RPBE//rev-vdW-DF2 gives CNH$_2$(a) → NH$_2$(a) + C(a), Mo$_3$Si(110), Si termination an activation barrier from the adsorbed reactant of 1.13 eV.

optB88-vdW//rev-vdW-DF2 predicts that the reaction Ru(EtCp)* → Ru(cyclo[C(CHCH3)CHCHCHCH])* + H* on Ru(10-11) (remark: the same calculation in rev-vdW-DF2 missed its lab check) has an activation barrier from the adsorbed reactant of 0.69 eV.

rev-vdW-DF2 predicts that the reaction CO* → C* + O* on Mo(110) (remark: this method missed its lab check) has an activation barrier from the adsorbed reactant of 0.83 eV and an energy of the transition state relative to the gas-phase reactant of -1.14 eV.

r²SCAN+rVV10//rev-vdW-DF2 gives the reaction CH2CH* → CH2C* + H* on Si-terminated MnP-type RhSi(011) (axes b < a < c) (remark: the same calculation in rev-vdW-DF2 missed its lab check) an activation barrier from the adsorbed reactant of 1.34 eV.